DFT results

With HSE06, we obtain for trigonal YZrIrO6 (P-31c) a theoretical least direct gap of 1.58 eV.